crystal & symmetry & functional & result \\
\hline
MnWTa$_{2}$ & Fm$\bar{3}$m & DFT-r2SCAN & unscreened plasma energy of free electrons 5.49 eV; lowest plasmon 15.56 eV; sunlight absorbed by an opaque piece 40 %; daylight through a 10 nm film 16 %; mean interband ε2 from 800 to 2500 nm 34 \\
B2 ScIr & Pm-3m & DFT-r2SCAN & unscreened plasma energy of free electrons 3.63 eV; plasmonic quality −ε1/ε2 at 633 nm 0.81; sunlight absorbed by an opaque piece 37 %; daylight through a 10 nm film 41 %; mean interband ε2 from 800 to 2500 nm 63 \\
Pd4Au3Zn & I4/mmm & DFT-r2SCAN & unscreened plasma energy of free electrons 5.29 eV; least unscreened plasma energy over polarisations 5.14 eV; plasmonic quality −ε1/ε2 at 633 nm 0.47; sunlight absorbed by an opaque piece 35 %; daylight through a 10 nm film 27 %; width of hyperbolic range 0.00 eV \\
SnPdCu$_{2}$S$_{4}$ & I$\bar{4}$2m & DFT-r2SCAN & unscreened plasma energy of free electrons 3.12 eV; least unscreened plasma energy over polarisations 3.00 eV; lowest plasmon 1.30 eV; width of clear window above plasmon 0.00 eV; sunlight absorbed by an opaque piece 62 %; daylight through a 10 nm film 66 % \\
Pd$_{8}$La$_{3}$Ca & R3m & DFT-r2SCAN & unscreened plasma energy of free electrons 3.01 eV; lowest plasmon 8.62 eV; plasmonic quality −ε1/ε2 at 633 nm 0.08; sunlight absorbed by an opaque piece 43 %; daylight through a 10 nm film 26 %; width of hyperbolic range 0.00 eV \\
hexagonal Laves phase Os$_{2}$Tm & - & DFT-r2SCAN & unscreened plasma energy of free electrons 4.07 eV; least unscreened plasma energy over polarisations 3.49 eV; lowest plasmon 16.10 eV; plasmonic quality −ε1/ε2 at 633 nm 0.06; sunlight absorbed by an opaque piece 37 %; daylight through a 10 nm film 15 % \\
Pt$_{9}$Sc$_{2}$Sr & R$\bar{3}$m & DFT-r2SCAN & unscreened plasma energy of free electrons 3.63 eV; least unscreened plasma energy over polarisations 2.62 eV; plasmonic quality −ε1/ε2 at 633 nm 0.40; sunlight absorbed by an opaque piece 35 %; daylight through a 10 nm film 19 %; width of hyperbolic range 0.00 eV \\
In$_{5}$Ni$_{2}$Zr$_{4}$ & P2/m & DFT-r2SCAN & unscreened plasma energy of free electrons 2.84 eV; least unscreened plasma energy over polarisations 2.18 eV; lowest plasmon 14.04 eV; sunlight absorbed by an opaque piece 44 %; daylight through a 10 nm film 21 %; width of hyperbolic range 0.00 eV \\